{"compound": "InGaO3", "space_group": "P61, hexagonal", "system": "-2% uniaxial strain along [0001]", "method": "DFT-r2SCAN", "calculated band gap [eV]": 2.54, "measured": "unstrained InGaO3 (β-Ga2O3 type, C2/m): band gap 3.3 eV (approximate)"}
{"compound": "InNbO4", "space_group": "Cc, monoclinic", "method": "HISS", "calculated band gap [eV]": 5.11}
{"compound": "Hg2Zn3SSe4", "space_group": "R3m, rhombohedral", "method": "r2SCAN0", "calculated band gap [eV]": 1.81}
{"compound": "Mg6Si2NF", "space_group": "Fm-3m", "system": "-0.8% biaxial strain in the (111) plane", "method": "DFT-HSE06", "calculated band gap [eV]": 0.00}